Simulation summary

With HSE06, we obtain for Ag2AsS3 [Imm2] (remark: doubtful: it relaxed to a cell whose proportions differ from the given one's by over 8%) an elastic Debye temperature θD of 220.6 K.
Calculations on K₆Cu₂IBr₃ [C2] with PBEsol yield an elastic Debye temperature θD of 151.9 K.
Calculations on EuGe2-type CaSi2 [P-3m1] with r2SCAN yield an elastic Debye temperature θD of 475.2 K.
Calculations on YPdGe₂ [R3̄m] with PBEsol yield an elastic Debye temperature θD of 278.0 K.